{"compound": "bare (10-10) face of AlN", "system": "surface Al atom (bonded to 3 N, and to F of the adsorbate; 0.2 Å below the adsorbate-free surface's top heavy atom; one of 2 alike) beside intact adsorbed hexafluoroacetylacetone (enol), at a coverage of 1.08/nm²", "method": "PBEsol ΔSCF on r2SCAN+rVV10 geometries", "remark": "its lab check passed, but had no case like this; its calibration, in a metal, may not carry over; at best metastable, as a reacted form is lower", "Al 2p3/2 core ionization energy (relative to the vacuum level of the surface with no adsorbate, calibrated using one experimental peak) [eV]": 78.24}
{"compound": "pristine Al(111)", "system": "Al atom (in AlCl2; bonded to 2 Cl, and to 2 Al of the surface) of the adsorbed product of the step AlCl3 → AlCl2* + Cl*, at a coverage of 0.91/nm²", "method": "RPBE ΔSCF on r2SCAN+rVV10 geometries", "remark": "its lab check passed, but had no case like this; the product may have lower forms", "binding energy of the Al 2p3/2 photoemission line (zero at the Fermi level, calibrated using one measured line) [eV]": 73.40, "Al 2p3/2 binding energy shift relative to the substrate peak [eV]": 0.76}
{"compound": "hydroxylated α-Al2O3(0001), with 15.3 bridging OH per nm²", "system": "Al atom (bonded to 3 I, and to 3 O of the surface) of intact adsorbed AlI3, coverage 0.73 per nm²", "method": "r2SCAN ΔSCF on r2SCAN+rVV10 geometries", "remark": "its lab check passed, but had no case like this; its calibration, in a metal, may not carry over", "Al 2p3/2 core ionization energy (relative to the vacuum level of the surface with no adsorbate, calibrated using one experimental peak) [eV]": 78.82}